SnIn₂MgN₄ (space group Pmm2, orthorhombic); PET-MAD-S 1.6 (machine-learned potential); lowest optical-branch frequency at the BZ center (negative for an imaginary mode): 67.80 1/cm